First-principles data

With DD-PBE0 on HSE06 geometries, we obtain for the Sc-Ta pair (Sc_Zr–Ta_Zr) in monoclinic ZrO₂ (charge +1, spin 1/2, about C1 symmetry, nucleus: Zr with 7 O at 2.06 to 2.23 Å, 2.2 Å from the atom with the most spin) (remark: the isotropic part is numerically unsure by about 3 MHz; the isotropic part lacks core polarization) an isotropic ⁹¹Zr HFCC of 9.78 MHz.